Task: estimate the r2SCAN result for ScHfAg in Cmcm (remark: metallic, and in good metals electrons carry most of the heat).
Answer: bulk over shear modulus 2.59, longitudinal sound speed 3.96 km/s, transverse sound speed 2.00 km/s, mean sound speed 2.24 km/s, Debye temperature 243 K and minimum lattice thermal conductivity 0.59 W/(m K)